Computed values

According to r²SCAN+rVV10, Pd3Ca4Sb8 (space group P-4m2, No. 115) has a real part of the dielectric constant at a wavelength of 633 nm of -13 and an ε″(633 nm) of 8.8.
At the r2SCAN level, CuZr8 (space group I4/mmm, No. 139) shows a ΔH_f of 0.08 eV per atom.
At the r2SCAN level, Ga3Ti4Sc2C3 (space group C2/c, No. 15) shows a scandium 3d occupation number per atom of 1.7, an occupied Sc 3d band center relative to the Fermi level of -2.29 eV, a titanium 3d occupation number per atom of 2.8, an occupied Ti 3d band center relative to the Fermi level of -2.33 eV, a gallium 4s occupation number per atom of 1.1 and an occupied Ga 4s band center relative to the Fermi level of -6.46 eV.
At the r2SCAN level, Bi3Pd8Te (space group Cm, No. 8) shows an avg. Bader vol. (Pd) of 18.8 Å^3, an avg. Bader vol. (Bi) of 23.0 Å^3 and an avg. Bader vol. (Te) of 22.6 Å^3.